Calculated properties

Formula & Space group & System & Method & Remark & Highest phonon wavenumber at q = 0 (without LO–TO splitting) [1/cm] \\
\hline
zirconium titanium silicide ZrTiSi2 & #47 & - & DFT-PBEsol & without LO-TO splitting & 374 \\
zirconium niobium nitride Zr3NbN4 & #65 & strained +2.25% in shear between [001] and [010] & DFT-PBEsol & without LO-TO splitting & 541 \\
Si8C3Ge5 & #8 & - & PET-OMat-S (machine-learned potential) & without LO-TO splitting & 734 \\
Nb2CAs MAX phase & #194 & - & DFT-PBEsol & without LO-TO splitting & 627 \\
intermetallic RbKAu2 & #225 & external pressure of 3 GPa & optB88-vdW & without LO-TO splitting & 126 \\
barium tin sulfide BaSnS2 & #14 & under uniaxial strain of -1% in the [010] direction & DFT-PBEsol & without LO-TO splitting & 277 \\
IrSi & P213 & +0.5% uniaxial strain along [001] & DFT-PBEsol & without LO-TO splitting & 358 \\
tantalum tin selenide TaSnSe4 & - & sheet & PET-MAD-S 1.6 (machine-learned potential) & without LO-TO splitting & 228 \\
CoNiB & Ima2 & - & PET-OMat-S (machine-learned potential) & without LO-TO splitting & 505 \\
tin silicide SnSi11 & #115 & - & DFT-r2SCAN & without LO-TO splitting & 504 \\
hafnium titanium vanadium oxide HfTiV2O8 & #3 & - & PET-OMat-S (machine-learned potential) & without LO-TO splitting & 758 \\
InGaSb2 & P3m1 & -2% biaxial strain in the (0001) plane & DFT-PBE & without LO-TO splitting & 200 \\